Compound	Symmetry	System	Theory	Remark	Formation energy [eV]
MgAl2Se4	I-4	neutral Al vacancy (site 1 of 2), 35-atom cell, from the pure elements	MACE-MPA-0 (machine-learned potential)	-	4.76
glaserite-type Rb3NaRu2O8	-	neutral rubidium vacancy (6-fold site), 42-atom cell, chemical potentials of the pure elements	r2SCAN+D3(BJ)-ATM	-	4.02
V2WB6	P6/mmm	neutral B vacancy, 27-atom cell, from the pure elements	DFT (PBEsol)	-	-0.02
MoIrCo3Ni3	P-4m2	neutral molybdenum vacancy, 32-atom cell, chemical potentials of the pure elements	DFT (r2SCAN)	-	1.34
Ti5Ru2C3	R-3m	neutral boron interstitial, 40-atom cell, chemical potentials of the pure elements	SCAN+rVV10	doubtful: it includes the strain energy of another functional's geometry	-0.43
ScInN2	P1	neutral Cu interstitial, 24-atom cell, from the pure elements	optB88-vdW	doubtful: it includes the strain energy of another functional's geometry	3.06
YSc2Zn	P4/mmm	neutral boron interstitial, 32-atom cell, chemical potentials of the pure elements	PET-OMat-S (machine-learned potential)	-	-0.04
ScTiIrCo	F-43m	neutral scandium antisite on the iridium site, 32-atom cell, chemical potentials of the pure elements	GAM	doubtful: it includes the strain energy of another functional's geometry	3.40
BaBe2N2	I4/mcm	neutral N vacancy, 30-atom cell, from the pure elements	DFT (r2SCAN)	-	4.50
Sn5Ge3Si4	P1	neutral silicon vacancy (next to 1 Si and 3 Sn), 24-atom cell, chemical potentials of the pure elements	hybrid DFT (HSE06)	doubtful: it includes the strain energy of another functional's geometry	2.09
In5Ga3TeSe7	P3m1	neutral tellurium antisite on the gallium site (site 2 of 3), 48-atom cell, chemical potentials of the pure elements	HSE06+D3(BJ)	doubtful: it includes the strain energy of another functional's geometry	2.57
Rh4Zn2SnSi	P4/mmm	neutral carbon interstitial, 32-atom cell, chemical potentials of the pure elements	DFT (PBEsol)	-	2.20
Fe2CoNi	Cm	neutral nickel vacancy, 36-atom cell, chemical potentials of the pure elements	PET-OMat-S (machine-learned potential)	-	1.85
In3Ga4AlSb8	Cm	neutral aluminum antisite on the antimony site (site 7 of 8), 48-atom cell, chemical potentials of the pure elements	r2SCAN+rVV10	doubtful: it includes the strain energy of another functional's geometry	1.94
Al6N2P3As	Cm	neutral phosphorus vacancy (site 2 of 3), 36-atom cell, chemical potentials of the pure elements	DFT-LDA	doubtful: it includes the strain energy of another functional's geometry	3.13
InGaAl2P4	I-4	neutral In interstitial, 32-atom cell, from the pure elements	PET-OMat-S (machine-learned potential)	-	4.13
Y3As2Bi	P-3m1	neutral bismuth vacancy, 24-atom cell, chemical potentials of the pure elements	r2SCAN+SOC	doubtful: it includes the strain energy of another functional's geometry	2.64
Ag2TeS	Cmc21	neutral silver vacancy (next to 3 Ag, 1 S and 2 Te), 32-atom cell, chemical potentials of the pure elements	DFT (r2SCAN)	-	-0.01
ScAgZrSe4	Imma	neutral zirconium vacancy, 28-atom cell, chemical potentials of the pure elements	hybrid DFT (HSE06)	doubtful: it includes the strain energy of another functional's geometry	8.60
Cs2MgCdBi2	P-4m2	neutral cesium vacancy, 24-atom cell, chemical potentials of the pure elements	DFT-LDA	doubtful: it includes the strain energy of another functional's geometry	2.33
FeCoAl12	Amm2	neutral aluminum vacancy (next to 9 Al and 2 Co), 28-atom cell, chemical potentials of the pure elements	DFT (PBEsol)	-	0.74
LaAuO3	P21/m	neutral lanthanum antisite on the gold site, 30-atom cell, chemical potentials of the pure elements	MACE-MPA-0 (machine-learned potential)	-	-6.57
Y6ScAlN8	P2/m	neutral scandium antisite on the yttrium site (site 4 of 4), 32-atom cell, chemical potentials of the pure elements	DFT-LDA	doubtful: it includes the strain energy of another functional's geometry	0.11
CaV2Ga4	I4/mmm	neutral V vacancy, 28-atom cell, from the pure elements	DFT (r2SCAN)	doubtful: the cells may be in different spin or electronic states, so their differences needn't come from the stated change	-0.26